When Co2CdO3 [P3m1, #156] is calculated with PBEsol (remark: not the ground state), the net spin moment is 0.97 μB/atom.
When Pd5Mn [Cmmm, #65] is calculated with PBEsol+SOC, the net spin moment is 0.83 μB/atom.
When CuFe2Ca3O6 [C2/m, #12] is calculated with r²SCAN, the net spin moment is 0.58 μB/atom.
We ran r²SCAN on Ti3Ge [Pm-3n, #223] (using the Ti3Sn cell parameters) and found that its net spin moment is 0.87 μB/atom.
When CuCo3 [I4/mmm, #139] is calculated with r²SCAN, the net spin moment is 1.44 μB/atom.
We ran HSE06 on MnNaSe2 [I-4m2, #119] and found that its net spin moment is 1.00 μB/atom.
When Co4Pd5 [I4/mmm] is calculated with PBEsol, the net spin moment is 1.02 μB/atom.
We ran HSEsol on V3Ba2O9 [P2_1, #4] (+2.25% [001] uniaxial strain, lateral dimensions fixed) and found that its net spin moment is 0.07 μB/atom.
When FeAgI4 [I-4, #82] is calculated with rev-vdW-DF2 (remark: not the ground state), the net spin moment is 0.83 μB/atom.
We ran WC on NiAuO2 [R-3m, #166] and found that its net spin moment is 0.23 μB/atom.
We ran HSE06 on W2Ti3C5 [P-6m2] and found that its net spin moment is 0.05 μB/atom.
We ran MVS on PdCo5 [P-3m1, #164] (pressure: 5 GPa) and found that its net spin moment is 1.60 μB/atom.
When Ga2Cr [P6/mmm, #191] is calculated with LDA, the net spin moment is 0.93 μB/atom.
When Ni2ZrSc [Fm-3m, #225] (using the ScZrRu2 cell parameters) is calculated with WC, the net spin moment is 0.00 μB/atom.
We ran AM05 on CuSrO6I [P312, #149] (+1.5% [1-100] uniaxial strain, lateral dimensions fixed) and found that its net spin moment is 0.00 μB/atom.
We ran PBEsol on CuV3 [Pm-3n, #223] and found that its net spin moment is 0.18 μB/atom.
We ran r²SCAN on Co4RhTa [F-43m, #216] and found that its net spin moment is 1.20 μB/atom.
We ran WC on SnMnSr2O6 [I4/m, #87] (-2.4% isotropic strain within the (001) plane) and found that its net spin moment is 0.30 μB/atom.
We ran PBEsol on Cu2PdNi5 [I4/mmm, #139] and found that its net spin moment is 0.35 μB/atom.
When GaCo3Mg2 [R-3m, #166] (+2% isotropic strain within the (0001) plane) is calculated with AM05, the net spin moment is 0.62 μB/atom.
We ran r²SCAN on Fe3Co2 [C2/m, #12] (+2.4% isotropic strain within the (001) plane) and found that its net spin moment is 2.42 μB/atom.
We ran r²SCAN+rVV10 on NbNi2PO7 [Cm, #8] (remark: not the ground state) and found that its net spin moment is 0.36 μB/atom.
We ran PBEsol on Y4ZrTiZn6 [C2/m] (remark: doubtful: two programs disagree under PBEsol) and found that its net spin moment is 0.08 μB/atom.
We ran r²SCAN on FeCoSb [P4/nmm, #129] (remark: doubtful: two programs disagree under PBEsol) and found that its net spin moment is 1.52 μB/atom.